Calculated properties

[r2SCAN meta-GGA] LaMg3P3 (R-3): hole effective mass in the ab plane = 1.2 m₀, hole effective mass along the c axis = 0.27 m₀
[r2SCAN+U+rVV10] rhombohedral Br6 Ge1 Mn1 Tl2 (R-3, rhombohedral): hole effective mass in the ab plane = 1.3 m₀, hole effective mass along the c axis = 1.4 m₀
[r2SCAN+rVV10] Rb4Ta2S11 (Pca21): hole effective mass along b = 4.2 m₀, hole effective mass along the c axis = 21 m₀, a-axis hole effective mass = 29 m₀
[r2SCAN+rVV10] AlSCl7 (Pc): valence-band hole effective mass at an angle of 4° to c = 2.8 m₀, hole effective mass along b = 11 m₀, effective mass of holes at 4° to the bc-plane normal = 14 m₀
[r2SCAN+rVV10] monoclinic Pa1 Pu2 Rb2 Se6 (C2/m, monoclinic): a-axis hole effective mass = 20 m₀
[r2SCAN+U+rVV10] monoclinic F6 Hg3 Mo1 Te2 (C2/m, monoclinic): effective mass of holes at 6° to the bc-plane normal = 3.2 m₀, hole effective mass along b = 4.4 m₀, valence-band hole effective mass at an angle of 6° to c = 7.7 m₀
[r2SCAN meta-GGA] trigonal O6 Sb1 Y1 Zr1 (P-31c, trigonal): hole effective mass in the ab plane = 9.5 m₀, hole effective mass along the c axis = 2.7 m₀
[r2SCAN+rVV10] triclinic C18H6F18N2 (P-1, triclinic): hole mass along an axis tilted 2° from [1−10] = 2.4 m₀, hole effective mass along [110] = 8.3 m₀
[r2SCAN+rVV10] monoclinic Br6 Cd2 Sn1 (C2/m, monoclinic): hole effective mass along the c axis = 0.65 m₀, hole effective mass along b = 1.7 m₀, hole effective mass perpendicular to the bc plane = 29 m₀
[r2SCAN+rVV10] Tl3TmSc2Te6 (C2/m): hole effective mass mh* normal to the (001) plane = 0.13 m₀, a-axis hole effective mass = 0.28 m₀, hole effective mass along b = 0.28 m₀
[r2SCAN+rVV10] triclinic C9H3BCl4F2N2 (P-1, triclinic): hole mass along an axis tilted 21° from [1−10] = 1.6 m₀, hole mass along an axis tilted 27° from [01−1] = 6.2 m₀, hole mass along an axis tilted 5° from [101] = 11 m₀
[r2SCAN meta-GGA] tetragonal Ba1 Cu1 P1 (I4_1md, tetragonal): hole effective mass in the ab plane = 2.9 m₀, hole effective mass along the c axis = 0.19 m₀